Calculated properties

monoclinic CuNiV₂O₇ (Cc, monoclinic) by AM05 (remark: doubtful: it includes the strain energy of another functional's geometry) -> mixing energy relative to Cu₂V₂O₇ and Ni₂V₂O₇ in the C2/c structure 3.886 meV atom⁻¹
Cu3NiV4O14 (P1) by AM05 (remark: doubtful: it includes the strain energy of another functional's geometry) -> mixing energy relative to Cu₂V₂O₇ and Ni₂V₂O₇ in the C2/c structure 0.449 meV atom⁻¹